Q: What does HSE06 on r2SCAN geometries give for an O atom (bonded to 1 In, 2 Ga and 1 Zn; 2.79 Å from the defect) at an O vacancy holding one H (charge +1; as H on metal; the missing O was bonded to 2 Ga and 1 Zn; nearest metals Ga at 1.8 Å, Ga at 2.0 Å, Zn at 2.7 Å, Zn at 2.9 Å and Zn at 3.2 Å) in amorphous InGaZnO4 (cooled at 3 K/ps) (remark: such values missed their lab check; a learned potential made the glass)?
A: The quadrupole coupling C_Q of ¹⁷O is 2.39 MHz.